First-principles data

Compound  Case  Method  Nearest-neighbor As–N distance [Å]  Radial force constant of the shortest As–N pair [eV/Å²]  Nearest-neighbor As–Al distance [Å]  Radial force constant of the shortest As–Al pair [eV/Å²]  Interatomic distance r_As–Al (2nd nearest Al) [Å]  Bond-stretching force constant between arsenic and its 2nd closest aluminum atom [eV/Å²]
2H-AlN  arsenic interstitial (As_i), neutral, 1 unpaired electron  PBEsol  1.83  20.9  2.24  14.7  2.27  12.4